DFT results

| Crystal | Symmetry | lab value | Method | Remark | Formation enthalpy [eV per atom] |
|---|---|---|---|---|---|
| Ba2ZrPbO6 | P4/mmm | - | WC | doubtful: it includes the strain energy of another functional's geometry | -2.63 |
| hexagonal Al₂SbF | P-6m2, #187 | - | DFT-LDA | - | -0.68 |
| orthorhombic Sm₂Co₃Ga₉ | Cmcm, #63 | - | GGA-PBE | - | -0.47 |
| NiAs-type vanadium phosphide | - | formation enthalpy = -255.2 kJ/mol, or -1.322 eV/atom (298 K, relative to red phosphorus) | PBE+D3(BJ)-ATM | - | -0.92 |